Computed values

gaseous GeCl3(OiPr), name: trichloro(isopropoxy)germane by binary-encounter-Bethe (BEB) theory on Hartree-Fock orbitals with an ωB97M-V threshold (remark: not checked against measurements) => rate coefficient for ionization by electron impact (Maxwell–Boltzmann distribution, k_BT_e = 2 eV) 2.1e-16 m³/s, rate coefficient for ionization by electron impact (Maxwell–Boltzmann distribution, k_BT_e = 3 eV) 2.4e-15 m³/s, rate coefficient for ionization by electron impact (Maxwell–Boltzmann distribution, k_BT_e = 5 eV) 2e-14 m³/s, rate coefficient for ionization by electron impact (Maxwell–Boltzmann distribution, k_BT_e = 10 eV) 1.2e-13 m³/s
gaseous Ni(EtCp)H, name: (ethylcyclopentadienyl)hydridonickel by binary-encounter-Bethe (BEB) theory on Hartree-Fock orbitals with an ωB97M-V threshold (remark: not checked against measurements; its ionization threshold is unsure; Hartree-Fock's electronic state may differ from DFT's) => rate coefficient for ionization by electron impact (Maxwell–Boltzmann distribution, k_BT_e = 2 eV) 6.8e-16 m³/s, rate coefficient for ionization by electron impact (Maxwell–Boltzmann distribution, k_BT_e = 3 eV) 4.5e-15 m³/s, rate coefficient for ionization by electron impact (Maxwell–Boltzmann distribution, k_BT_e = 5 eV) 2.6e-14 m³/s, rate coefficient for ionization by electron impact (Maxwell–Boltzmann distribution, k_BT_e = 10 eV) 1.3e-13 m³/s
gaseous TaOI2, name: diiodooxotantalum by binary-encounter-Bethe (BEB) theory on Hartree-Fock orbitals with an ωB97M-V threshold (remark: not checked against measurements; Hartree-Fock's electronic state may differ from DFT's) => rate coefficient for ionization by electron impact (Maxwell–Boltzmann distribution, k_BT_e = 2 eV) 5.6e-16 m³/s, rate coefficient for ionization by electron impact (Maxwell–Boltzmann distribution, k_BT_e = 3 eV) 4.4e-15 m³/s, rate coefficient for ionization by electron impact (Maxwell–Boltzmann distribution, k_BT_e = 5 eV) 2.7e-14 m³/s, rate coefficient for ionization by electron impact (Maxwell–Boltzmann distribution, k_BT_e = 10 eV) 1.2e-13 m³/s
gaseous SiHI2, name: diiodosilyl radical by binary-encounter-Bethe (BEB) theory on Hartree-Fock orbitals with an ωB97M-V threshold (remark: not checked against measurements) => rate coefficient for ionization by electron impact (Maxwell–Boltzmann distribution, k_BT_e = 2 eV) 7.9e-16 m³/s, rate coefficient for ionization by electron impact (Maxwell–Boltzmann distribution, k_BT_e = 3 eV) 5.4e-15 m³/s, rate coefficient for ionization by electron impact (Maxwell–Boltzmann distribution, k_BT_e = 5 eV) 3e-14 m³/s, rate coefficient for ionization by electron impact (Maxwell–Boltzmann distribution, k_BT_e = 10 eV) 1.3e-13 m³/s
gaseous GeH(OMe), name: hydrido(methoxo)germanium by binary-encounter-Bethe (BEB) theory on Hartree-Fock orbitals with an ωB97M-V threshold (remark: not checked against measurements) => rate coefficient for ionization by electron impact (Maxwell–Boltzmann distribution, k_BT_e = 2 eV) 3.1e-16 m³/s, rate coefficient for ionization by electron impact (Maxwell–Boltzmann distribution, k_BT_e = 3 eV) 2.2e-15 m³/s, rate coefficient for ionization by electron impact (Maxwell–Boltzmann distribution, k_BT_e = 5 eV) 1.3e-14 m³/s, rate coefficient for ionization by electron impact (Maxwell–Boltzmann distribution, k_BT_e = 10 eV) 6.1e-14 m³/s
gaseous GaH2Ph, name: dihydrido(phenyl)gallium by binary-encounter-Bethe (BEB) theory on Hartree-Fock orbitals with an ωB97M-V threshold (remark: not checked against measurements) => rate coefficient for ionization by electron impact (Maxwell–Boltzmann distribution, k_BT_e = 2 eV) 5.6e-16 m³/s, rate coefficient for ionization by electron impact (Maxwell–Boltzmann distribution, k_BT_e = 3 eV) 4.1e-15 m³/s, rate coefficient for ionization by electron impact (Maxwell–Boltzmann distribution, k_BT_e = 5 eV) 2.4e-14 m³/s, rate coefficient for ionization by electron impact (Maxwell–Boltzmann distribution, k_BT_e = 10 eV) 1.2e-13 m³/s
gaseous GeCl2(NEtMe), name: dichloro(ethylmethylamido)germanium by binary-encounter-Bethe (BEB) theory on Hartree-Fock orbitals with an ωB97M-V threshold (remark: not checked against measurements; its ionization threshold is unsure) => rate coefficient for ionization by electron impact (Maxwell–Boltzmann distribution, k_BT_e = 2 eV) 4.4e-16 m³/s, rate coefficient for ionization by electron impact (Maxwell–Boltzmann distribution, k_BT_e = 3 eV) 3.5e-15 m³/s, rate coefficient for ionization by electron impact (Maxwell–Boltzmann distribution, k_BT_e = 5 eV) 2.4e-14 m³/s, rate coefficient for ionization by electron impact (Maxwell–Boltzmann distribution, k_BT_e = 10 eV) 1.3e-13 m³/s
gaseous ZnMe(nPr), name: methyl(propyl)zinc by binary-encounter-Bethe (BEB) theory on Hartree-Fock orbitals with an ωB97M-V threshold (remark: not checked against measurements) => rate coefficient for ionization by electron impact (Maxwell–Boltzmann distribution, k_BT_e = 2 eV) 3.6e-16 m³/s, rate coefficient for ionization by electron impact (Maxwell–Boltzmann distribution, k_BT_e = 3 eV) 2.8e-15 m³/s, rate coefficient for ionization by electron impact (Maxwell–Boltzmann distribution, k_BT_e = 5 eV) 1.8e-14 m³/s, rate coefficient for ionization by electron impact (Maxwell–Boltzmann distribution, k_BT_e = 10 eV) 9.6e-14 m³/s
gaseous GaF3(C2H4), name: (ethylene)trifluorogallium by binary-encounter-Bethe (BEB) theory on Hartree-Fock orbitals with an ωB97M-V threshold (remark: not checked against measurements) => rate coefficient for ionization by electron impact (Maxwell–Boltzmann distribution, k_BT_e = 2 eV) 3.6e-17 m³/s, rate coefficient for ionization by electron impact (Maxwell–Boltzmann distribution, k_BT_e = 3 eV) 5.1e-16 m³/s, rate coefficient for ionization by electron impact (Maxwell–Boltzmann distribution, k_BT_e = 5 eV) 5.4e-15 m³/s, rate coefficient for ionization by electron impact (Maxwell–Boltzmann distribution, k_BT_e = 10 eV) 4.2e-14 m³/s
gaseous RhH(chd), name: (1,3-cyclohexadiene)hydridorhodium by binary-encounter-Bethe (BEB) theory on Hartree-Fock orbitals with an ωB97M-V threshold (remark: not checked against measurements; Hartree-Fock's electronic state may differ from DFT's) => rate coefficient for ionization by electron impact (Maxwell–Boltzmann distribution, k_BT_e = 2 eV) 1.1e-15 m³/s, rate coefficient for ionization by electron impact (Maxwell–Boltzmann distribution, k_BT_e = 3 eV) 6.3e-15 m³/s, rate coefficient for ionization by electron impact (Maxwell–Boltzmann distribution, k_BT_e = 5 eV) 3.3e-14 m³/s, rate coefficient for ionization by electron impact (Maxwell–Boltzmann distribution, k_BT_e = 10 eV) 1.5e-13 m³/s
gaseous CBr3I, name: tribromoiodomethane by binary-encounter-Bethe (BEB) theory on Hartree-Fock orbitals with an ωB97M-V threshold (remark: not checked against measurements) => rate coefficient for ionization by electron impact (Maxwell–Boltzmann distribution, k_BT_e = 2 eV) 7.1e-16 m³/s, rate coefficient for ionization by electron impact (Maxwell–Boltzmann distribution, k_BT_e = 3 eV) 5.4e-15 m³/s, rate coefficient for ionization by electron impact (Maxwell–Boltzmann distribution, k_BT_e = 5 eV) 3.2e-14 m³/s, rate coefficient for ionization by electron impact (Maxwell–Boltzmann distribution, k_BT_e = 10 eV) 1.5e-13 m³/s
gaseous SnCl2(OH), name: dichloro(hydroxo)tin by binary-encounter-Bethe (BEB) theory on Hartree-Fock orbitals with an ωB97M-V threshold (remark: not checked against measurements) => rate coefficient for ionization by electron impact (Maxwell–Boltzmann distribution, k_BT_e = 2 eV) 2e-16 m³/s, rate coefficient for ionization by electron impact (Maxwell–Boltzmann distribution, k_BT_e = 3 eV) 1.9e-15 m³/s, rate coefficient for ionization by electron impact (Maxwell–Boltzmann distribution, k_BT_e = 5 eV) 1.4e-14 m³/s, rate coefficient for ionization by electron impact (Maxwell–Boltzmann distribution, k_BT_e = 10 eV) 7.5e-14 m³/s
gaseous SiMeF, name: fluoro(methyl)silicon by binary-encounter-Bethe (BEB) theory on Hartree-Fock orbitals with an ωB97M-V threshold (remark: not checked against measurements) => rate coefficient for ionization by electron impact (Maxwell–Boltzmann distribution, k_BT_e = 2 eV) 2.8e-16 m³/s, rate coefficient for ionization by electron impact (Maxwell–Boltzmann distribution, k_BT_e = 3 eV) 1.9e-15 m³/s, rate coefficient for ionization by electron impact (Maxwell–Boltzmann distribution, k_BT_e = 5 eV) 1e-14 m³/s, rate coefficient for ionization by electron impact (Maxwell–Boltzmann distribution, k_BT_e = 10 eV) 5e-14 m³/s
gaseous Ta(NH2)3, name: triamidotantalum by binary-encounter-Bethe (BEB) theory on Hartree-Fock orbitals with an ωB97M-V threshold (remark: not checked against measurements; Hartree-Fock's electronic state may differ from DFT's) => rate coefficient for ionization by electron impact (Maxwell–Boltzmann distribution, k_BT_e = 2 eV) 2.5e-15 m³/s, rate coefficient for ionization by electron impact (Maxwell–Boltzmann distribution, k_BT_e = 3 eV) 9.6e-15 m³/s, rate coefficient for ionization by electron impact (Maxwell–Boltzmann distribution, k_BT_e = 5 eV) 3.6e-14 m³/s, rate coefficient for ionization by electron impact (Maxwell–Boltzmann distribution, k_BT_e = 10 eV) 1.3e-13 m³/s
gaseous AlMe2(NMe2), name: (dimethylamido)dimethylaluminium by binary-encounter-Bethe (BEB) theory on Hartree-Fock orbitals with an ωB97M-V threshold (remark: not checked against measurements) => rate coefficient for ionization by electron impact (Maxwell–Boltzmann distribution, k_BT_e = 2 eV) 5.4e-16 m³/s, rate coefficient for ionization by electron impact (Maxwell–Boltzmann distribution, k_BT_e = 3 eV) 3.8e-15 m³/s, rate coefficient for ionization by electron impact (Maxwell–Boltzmann distribution, k_BT_e = 5 eV) 2.3e-14 m³/s, rate coefficient for ionization by electron impact (Maxwell–Boltzmann distribution, k_BT_e = 10 eV) 1.2e-13 m³/s
gaseous Lu(OH), name: hydroxolutetium by binary-encounter-Bethe (BEB) theory on Hartree-Fock orbitals with an ωB97M-V threshold (remark: not checked against measurements; Hartree-Fock's electronic state may differ from DFT's) => rate coefficient for ionization by electron impact (Maxwell–Boltzmann distribution, k_BT_e = 2 eV) 1.6e-15 m³/s, rate coefficient for ionization by electron impact (Maxwell–Boltzmann distribution, k_BT_e = 3 eV) 6.5e-15 m³/s, rate coefficient for ionization by electron impact (Maxwell–Boltzmann distribution, k_BT_e = 5 eV) 2.3e-14 m³/s, rate coefficient for ionization by electron impact (Maxwell–Boltzmann distribution, k_BT_e = 10 eV) 7.4e-14 m³/s
gaseous BCl2(OMe), name: dichloro(methoxy)borane by binary-encounter-Bethe (BEB) theory on Hartree-Fock orbitals with an ωB97M-V threshold (remark: not checked against measurements) => rate coefficient for ionization by electron impact (Maxwell–Boltzmann distribution, k_BT_e = 2 eV) 1.2e-16 m³/s, rate coefficient for ionization by electron impact (Maxwell–Boltzmann distribution, k_BT_e = 3 eV) 1.4e-15 m³/s, rate coefficient for ionization by electron impact (Maxwell–Boltzmann distribution, k_BT_e = 5 eV) 1.1e-14 m³/s, rate coefficient for ionization by electron impact (Maxwell–Boltzmann distribution, k_BT_e = 10 eV) 6.9e-14 m³/s
gaseous MoF3Cl3, name: trichlorotrifluoromolybdenum by binary-encounter-Bethe (BEB) theory on Hartree-Fock orbitals with an ωB97M-V threshold (remark: not checked against measurements; Hartree-Fock's electronic state may differ from DFT's) => rate coefficient for ionization by electron impact (Maxwell–Boltzmann distribution, k_BT_e = 2 eV) 1e-16 m³/s, rate coefficient for ionization by electron impact (Maxwell–Boltzmann distribution, k_BT_e = 3 eV) 1.3e-15 m³/s, rate coefficient for ionization by electron impact (Maxwell–Boltzmann distribution, k_BT_e = 5 eV) 1.1e-14 m³/s, rate coefficient for ionization by electron impact (Maxwell–Boltzmann distribution, k_BT_e = 10 eV) 7.5e-14 m³/s
gaseous CrOCl3, name: trichlorooxochromium by binary-encounter-Bethe (BEB) theory on Hartree-Fock orbitals with an ωB97M-V threshold (remark: not checked against measurements; its ionization threshold is unsure; Hartree-Fock's electronic state may differ from DFT's) => rate coefficient for ionization by electron impact (Maxwell–Boltzmann distribution, k_BT_e = 2 eV) 1.4e-16 m³/s, rate coefficient for ionization by electron impact (Maxwell–Boltzmann distribution, k_BT_e = 3 eV) 1.6e-15 m³/s, rate coefficient for ionization by electron impact (Maxwell–Boltzmann distribution, k_BT_e = 5 eV) 1.3e-14 m³/s, rate coefficient for ionization by electron impact (Maxwell–Boltzmann distribution, k_BT_e = 10 eV) 7.7e-14 m³/s
gaseous CoF, name: cobalt monofluoride by binary-encounter-Bethe (BEB) theory on Hartree-Fock orbitals with an ωB97M-V threshold (remark: not checked against measurements; Hartree-Fock's electronic state may differ from DFT's; a ground state's spin is unsure; spin-contaminated) => rate coefficient for ionization by electron impact (Maxwell–Boltzmann distribution, k_BT_e = 2 eV) 2.1e-16 m³/s, rate coefficient for ionization by electron impact (Maxwell–Boltzmann distribution, k_BT_e = 3 eV) 1.2e-15 m³/s, rate coefficient for ionization by electron impact (Maxwell–Boltzmann distribution, k_BT_e = 5 eV) 6.4e-15 m³/s, rate coefficient for ionization by electron impact (Maxwell–Boltzmann distribution, k_BT_e = 10 eV) 2.9e-14 m³/s
gaseous ZrEt, name: ethylzirconium by binary-encounter-Bethe (BEB) theory on Hartree-Fock orbitals with an ωB97M-V threshold (remark: not checked against measurements; Hartree-Fock's electronic state may differ from DFT's; a ground state's spin is unsure) => rate coefficient for ionization by electron impact (Maxwell–Boltzmann distribution, k_BT_e = 2 eV) 2.6e-15 m³/s, rate coefficient for ionization by electron impact (Maxwell–Boltzmann distribution, k_BT_e = 3 eV) 1.1e-14 m³/s, rate coefficient for ionization by electron impact (Maxwell–Boltzmann distribution, k_BT_e = 5 eV) 3.8e-14 m³/s, rate coefficient for ionization by electron impact (Maxwell–Boltzmann distribution, k_BT_e = 10 eV) 1.3e-13 m³/s
gaseous TiCl3(OH), name: trichloro(hydroxo)titanium by binary-encounter-Bethe (BEB) theory on Hartree-Fock orbitals with an ωB97M-V threshold (remark: not checked against measurements; Hartree-Fock's electronic state may differ from DFT's) => rate coefficient for ionization by electron impact (Maxwell–Boltzmann distribution, k_BT_e = 2 eV) 1.5e-16 m³/s, rate coefficient for ionization by electron impact (Maxwell–Boltzmann distribution, k_BT_e = 3 eV) 1.7e-15 m³/s, rate coefficient for ionization by electron impact (Maxwell–Boltzmann distribution, k_BT_e = 5 eV) 1.4e-14 m³/s, rate coefficient for ionization by electron impact (Maxwell–Boltzmann distribution, k_BT_e = 10 eV) 8.4e-14 m³/s
gaseous RhOBr, name: bromooxorhodium by binary-encounter-Bethe (BEB) theory on Hartree-Fock orbitals with an ωB97M-V threshold (remark: not checked against measurements; its ionization threshold is unsure; Hartree-Fock's electronic state may differ from DFT's) => rate coefficient for ionization by electron impact (Maxwell–Boltzmann distribution, k_BT_e = 2 eV) 2.9e-16 m³/s, rate coefficient for ionization by electron impact (Maxwell–Boltzmann distribution, k_BT_e = 3 eV) 2.3e-15 m³/s, rate coefficient for ionization by electron impact (Maxwell–Boltzmann distribution, k_BT_e = 5 eV) 1.5e-14 m³/s, rate coefficient for ionization by electron impact (Maxwell–Boltzmann distribution, k_BT_e = 10 eV) 7.2e-14 m³/s
gaseous iPrNH2, name: isopropylamine by binary-encounter-Bethe (BEB) theory on Hartree-Fock orbitals with an ωB97M-V threshold (remark: not checked against measurements) => rate coefficient for ionization by electron impact (Maxwell–Boltzmann distribution, k_BT_e = 2 eV) 2.1e-16 m³/s, rate coefficient for ionization by electron impact (Maxwell–Boltzmann distribution, k_BT_e = 3 eV) 1.7e-15 m³/s, rate coefficient for ionization by electron impact (Maxwell–Boltzmann distribution, k_BT_e = 5 eV) 1.2e-14 m³/s, rate coefficient for ionization by electron impact (Maxwell–Boltzmann distribution, k_BT_e = 10 eV) 6.8e-14 m³/s
gaseous Pd(OAc)2, name: bis(acetato)palladium by binary-encounter-Bethe (BEB) theory on Hartree-Fock orbitals with an ωB97M-V threshold (remark: not checked against measurements; Hartree-Fock's electronic state may differ from DFT's) => rate coefficient for ionization by electron impact (Maxwell–Boltzmann distribution, k_BT_e = 2 eV) 2.4e-16 m³/s, rate coefficient for ionization by electron impact (Maxwell–Boltzmann distribution, k_BT_e = 3 eV) 2.2e-15 m³/s, rate coefficient for ionization by electron impact (Maxwell–Boltzmann distribution, k_BT_e = 5 eV) 1.6e-14 m³/s, rate coefficient for ionization by electron impact (Maxwell–Boltzmann distribution, k_BT_e = 10 eV) 1e-13 m³/s
gaseous Ti(OEt)3, name: triethoxotitanium by binary-encounter-Bethe (BEB) theory on Hartree-Fock orbitals with an ωB97M-V threshold (remark: not checked against measurements; Hartree-Fock's electronic state may differ from DFT's) => rate coefficient for ionization by electron impact (Maxwell–Boltzmann distribution, k_BT_e = 2 eV) 4.8e-16 m³/s, rate coefficient for ionization by electron impact (Maxwell–Boltzmann distribution, k_BT_e = 3 eV) 3.6e-15 m³/s, rate coefficient for ionization by electron impact (Maxwell–Boltzmann distribution, k_BT_e = 5 eV) 2.5e-14 m³/s, rate coefficient for ionization by electron impact (Maxwell–Boltzmann distribution, k_BT_e = 10 eV) 1.4e-13 m³/s
gaseous TaF3(OH), name: trifluoro(hydroxo)tantalum by binary-encounter-Bethe (BEB) theory on Hartree-Fock orbitals with an ωB97M-V threshold (remark: not checked against measurements; Hartree-Fock's electronic state may differ from DFT's) => rate coefficient for ionization by electron impact (Maxwell–Boltzmann distribution, k_BT_e = 2 eV) 1.3e-16 m³/s, rate coefficient for ionization by electron impact (Maxwell–Boltzmann distribution, k_BT_e = 3 eV) 9e-16 m³/s, rate coefficient for ionization by electron impact (Maxwell–Boltzmann distribution, k_BT_e = 5 eV) 6e-15 m³/s, rate coefficient for ionization by electron impact (Maxwell–Boltzmann distribution, k_BT_e = 10 eV) 3.8e-14 m³/s
gaseous CF3OH, name: trifluoromethanol by binary-encounter-Bethe (BEB) theory on Hartree-Fock orbitals with an ωB97M-V threshold (remark: not checked against measurements) => rate coefficient for ionization by electron impact (Maxwell–Boltzmann distribution, k_BT_e = 2 eV) 9.3e-18 m³/s, rate coefficient for ionization by electron impact (Maxwell–Boltzmann distribution, k_BT_e = 3 eV) 1.6e-16 m³/s, rate coefficient for ionization by electron impact (Maxwell–Boltzmann distribution, k_BT_e = 5 eV) 2.1e-15 m³/s, rate coefficient for ionization by electron impact (Maxwell–Boltzmann distribution, k_BT_e = 10 eV) 2e-14 m³/s
gaseous SiCl3(OAc), name: (acetato)trichlorosilane by binary-encounter-Bethe (BEB) theory on Hartree-Fock orbitals with an ωB97M-V threshold (remark: not checked against measurements) => rate coefficient for ionization by electron impact (Maxwell–Boltzmann distribution, k_BT_e = 2 eV) 1.8e-16 m³/s, rate coefficient for ionization by electron impact (Maxwell–Boltzmann distribution, k_BT_e = 3 eV) 2e-15 m³/s, rate coefficient for ionization by electron impact (Maxwell–Boltzmann distribution, k_BT_e = 5 eV) 1.6e-14 m³/s, rate coefficient for ionization by electron impact (Maxwell–Boltzmann distribution, k_BT_e = 10 eV) 1e-13 m³/s
gaseous Ta(vinyl)Cl4, name: tetrachloro(vinyl)tantalum by binary-encounter-Bethe (BEB) theory on Hartree-Fock orbitals with an ωB97M-V threshold (remark: not checked against measurements; Hartree-Fock's electronic state may differ from DFT's) => rate coefficient for ionization by electron impact (Maxwell–Boltzmann distribution, k_BT_e = 2 eV) 2.9e-16 m³/s, rate coefficient for ionization by electron impact (Maxwell–Boltzmann distribution, k_BT_e = 3 eV) 3e-15 m³/s, rate coefficient for ionization by electron impact (Maxwell–Boltzmann distribution, k_BT_e = 5 eV) 2.3e-14 m³/s, rate coefficient for ionization by electron impact (Maxwell–Boltzmann distribution, k_BT_e = 10 eV) 1.3e-13 m³/s
gaseous TiCl3I, name: trichloroiodotitanium by binary-encounter-Bethe (BEB) theory on Hartree-Fock orbitals with an ωB97M-V threshold (remark: not checked against measurements; Hartree-Fock's electronic state may differ from DFT's) => rate coefficient for ionization by electron impact (Maxwell–Boltzmann distribution, k_BT_e = 2 eV) 4.4e-16 m³/s, rate coefficient for ionization by electron impact (Maxwell–Boltzmann distribution, k_BT_e = 3 eV) 3.7e-15 m³/s, rate coefficient for ionization by electron impact (Maxwell–Boltzmann distribution, k_BT_e = 5 eV) 2.4e-14 m³/s, rate coefficient for ionization by electron impact (Maxwell–Boltzmann distribution, k_BT_e = 10 eV) 1.2e-13 m³/s
gaseous Ru(cod)(CO), name: carbonyl(1,5-cyclooctadiene)ruthenium by binary-encounter-Bethe (BEB) theory on Hartree-Fock orbitals with an ωB97M-V threshold (remark: not checked against measurements; Hartree-Fock's electronic state may differ from DFT's) => rate coefficient for ionization by electron impact (Maxwell–Boltzmann distribution, k_BT_e = 2 eV) 1.5e-15 m³/s, rate coefficient for ionization by electron impact (Maxwell–Boltzmann distribution, k_BT_e = 3 eV) 8.7e-15 m³/s, rate coefficient for ionization by electron impact (Maxwell–Boltzmann distribution, k_BT_e = 5 eV) 4.5e-14 m³/s, rate coefficient for ionization by electron impact (Maxwell–Boltzmann distribution, k_BT_e = 10 eV) 2.1e-13 m³/s